Simulation summary

crystal & system & functional & remark & N Bader charge (ground state) [e] & Bader charge on N in the core-hole state, including the charge of the hole [e] \\
\hline
β-Si3N4(0001) with 6.0 NH2 and 6.0 NH per nm² & surface N atom (bonded to 2 Si, and to Hf of the adsorbate; 1.4 Å below the adsorbate-free surface's top heavy atom) beside the adsorbed product of the step N-H* + Hf(OMe)4 → N-Hf(OMe)3* + MeOH, coverage 0.67 per nm² & r2SCAN on r2SCAN+rVV10 geometries & the product may have lower forms & -2.17 & -1.64 \\